Simulation summary

Crystal & Case & Theory & Remark & Result \\
\hline
bare amorphous Al$_{2}$O$_{3}$ surface & reaction Ru(tmm)(CO)3 → Ru(tmm)(CO)2* + CO (Ru(tmm)(CO)3 = tricarbonyl(trimethylenemethane)ruthenium) at a full inhibitor layer of aniline (bound by aniline → C6H6N* + H*; 2.7 per nm²), less one molecule per cell,, 10 Pa gas pressure, 1.11 nm² cell & transition-state theory on r²SCAN+rVV10 & not checked against measurements; an unconfirmed saddle; one patch of a glass that a learned potential made; with estimated vibrations & activation energy for reaction out of the adsorbed state from the Arrhenius equation at 250 °C 2.04 eV; log10 of the attempt frequency for reaction from the adsorbed state in s⁻¹ at 250 °C 14.2; lg(k/s⁻¹) for the reaction starting from the adsorbed state, 250 °C -5.5; log k$_{b}$ (base 10, backward reaction, s⁻¹) at 250 °C 11.7; base-10 logarithm of the reactive sticking coefficient, 250 °C -14.6 \\
clean Ru(0001) & reaction Si(OH)(OtBu)3 → Si(OH)(OtBu)2* + OtBu* (Si(OH)(OtBu)3 = tris(tert-butoxy)(hydroxy)silane) at a full inhibitor layer of butanethiol (bound by BuSH → C4H9S* + ½ H2; 5.7 per nm²), less one molecule per cell,, 10 Pa gas pressure, 1.57 nm² cell & transition-state theory on rev-vdW-DF2//r²SCAN+rVV10 & not checked against measurements; from a constrained structure, not a true saddle; the final products' energy is unknown; with estimated vibrations & log10 of the net rate per site in s⁻¹ at 150 °C, ignoring competing reactions -84.8; log10 of the net rate per site in s⁻¹ at 250 °C, ignoring competing reactions -69.4; log10 of the net rate per site in s⁻¹ at 350 °C, ignoring competing reactions -58.9 \\
clean TiN(100) surface & reaction [C4H11Si]* + Ru(tmm)(CO)3 → [C4H11Si]Ru(tmm)(CO)2* + CO (Ru(tmm)(CO)3 = tricarbonyl(trimethylenemethane)ruthenium) at a full inhibitor layer of butylsilane (bound by SiH3(nBu) → SiC4H11* + ½ H2; 5.6 per nm²), 10 Pa gas pressure, 1.78 nm² cell & transition-state theory on r²SCAN+rVV10 & not checked against measurements; from a constrained structure, not a true saddle; its electronic state is in doubt; other bonds change too; with estimated vibrations & log10 of the attempt frequency for reaction from the adsorbed state in s⁻¹ at 250 °C 11.3; lg(k/s⁻¹) for the reaction starting from the adsorbed state, 250 °C -52.7 \\
clean W(110) & tetrakis(dimethylamido)hafnium adsorbed on a full inhibitor layer of FC6H4NH2 (bound by FC6H4NH2 → C6H5NF* + ½ H2; 2.7 per nm²), less one molecule per cell,, A = 1.48 nm² per cell & r²SCAN+rVV10 & - & d(Hf_mol···N_inh), shortest 2.60 angstrom; z(Hf, precursor) − z(top heavy atom, undisturbed layer) 1.5 angstrom; net QTAIM (Bader) charge of the adsorbed species 0.07 e \\
methylated amorphous SiO$_{2}$ with 2.8 Si-CH$_{3}$/nm² and 1.4 OH/nm² (model of SiOCH) & reaction O-[C3H9Si]* + SiH(NMe2)3 → O-SiH(NMe2)2* + [C3H9Si]NMe2 (SiH(NMe2)3 = tris(dimethylamino)silane) at a full inhibitor layer of (dimethylamino)trimethylsilane (bound by SiMe3(NMe2) + H* → SiC3H9* + C2H7N; 0.7 per nm²), A = 1.45 nm² per cell & r²SCAN+rVV10 & not checked against measurements; from a constrained structure, not a true saddle; one patch of a glass that a learned potential made; the slab may have a lower form & transition-state energy relative to the separated reactants 1.09 eV; activation energy from the adsorbed state 1.83 eV \\
a-HfO$_{2}$ with 6.7 F/nm² & reaction F* + Hf(MeCp)2Me(OMe) → OMe* + Hf(MeCp)2MeF (Hf(MeCp)2Me(OMe) = methoxo(methyl)bis(methylcyclopentadienyl)hafnium), 10 Pa gas pressure, 1.19 nm² cell & transition-state theory on r²SCAN+rVV10 & this method missed its lab check on sticking probabilities; one patch of a glass that a learned potential made; the saddle may be that of another motion; the slab has a lower form & log10 of the net rate per site in s⁻¹ at 150 °C, ignoring competing reactions 0.7; log10 of the net rate per site in s⁻¹ at 250 °C, ignoring competing reactions 3.4; log10 of the net rate per site in s⁻¹ at 350 °C, ignoring competing reactions 3.4; log10 of the net rate per site in s⁻¹ at 450 °C, ignoring competing reactions 2.5 \\
β-Si3N4(0001) with 6.0 OH and 6.0 NH per nm², carrying the product of O-H* + Ru(EtCp)(NC4H4) → O-Ru(EtCp)* + pyrrole & reaction Ru(EtCp)* + H2 → RuH* + EtCpH, 1.50 nm² cell, gas at 10 Pa & transition-state theory on ωB97M-V//r²SCAN+rVV10 & not checked against measurements; a spin crossing wasn't calculated; other bonds change too; the saddle may be that of another motion; the slab has a lower form; with estimated vibrations & log10 of the net rate per site in s⁻¹ at 150 °C, ignoring competing reactions -47.9; log10 of the net rate per site in s⁻¹ at 250 °C, ignoring competing reactions -38.3; log10 of the net rate per site in s⁻¹ at 350 °C, ignoring competing reactions -31.7; log10 of the net rate per site in s⁻¹ at 450 °C, ignoring competing reactions -27.0 \\
clean Cu(111) & reaction [C4H11O3Si]* + Ru(tmm)(CO)3 → [C4H11O3Si]Ru(tmm)(CO)2* + CO (Ru(tmm)(CO)3 = tricarbonyl(trimethylenemethane)ruthenium) at a full inhibitor layer of butyltrihydroxysilane (bound by Si(nBu)(OH)3 → SiC4H11O3* + ½ H2; 5.4 per nm²), 10 Pa gas pressure, 1.48 nm² cell & transition-state theory on rev-vdW-DF2//r²SCAN+rVV10 & not checked against measurements; from a constrained structure, not a true saddle; the reference layer relaxed to a lower form; with estimated vibrations & lg(k/s⁻¹) for the reaction starting from the adsorbed state, 250 °C -48.3 \\
Si(100)-(2×1), with one NH2 and one H on each dimer, and every NH2 on the same side of the row & Mo(CO)6 adsorbed, 1.18 nm² cell & optB88-vdW//r²SCAN+rVV10 & not checked against measurements & E$_{ads}$ of the molecule (negative = bound) -0.62 eV \\
0.50 ML O/Mo(110) in the (2×1) phase (3-fold hollow sites) & reaction Ru(EtCp)2 → C14H17Ru* + H* (by C-H scission, on the surface's metal atoms; Ru(EtCp)2 = bis(ethylcyclopentadienyl)ruthenium) at a full inhibitor layer of aniline (bound by aniline → C6H6N* + ½ H2; 3.9 per nm²), A = 1.82 nm² per cell & r²SCAN+rVV10 & not checked against measurements & transition-state energy relative to the separated reactants 2.46 eV; activation energy from the adsorbed state 3.16 eV; TS energy on the inhibited surface relative to that on the uninhibited surface, each at its best site 2.89 eV; ΔE$_{r}$ for forming the adsorbed products from the non-interacting reactants 1.93 eV \\
H-covered Si$_{0.5}$Ge$_{0.5}$(100)-(2×1) in which both atoms of every dimer carry one H each & reaction Ge-H* + MoO2Cl2 → Ge-MoO2Cl* + HCl, A = 1.22 nm² per cell & r²SCAN+rVV10 & one random arrangement of the alloy & d$_{TS}$(H–Cl) of the bond formed in the reaction 1.53 angstrom; d$_{TS}$(Mo–Ge) of the bond formed in the reaction 2.75 angstrom; d$_{TS}$(Ge–H) of the bond cleaved in the reaction 1.92 angstrom; lower bound on the imaginary frequency of the transition state 426 cm^-1 \\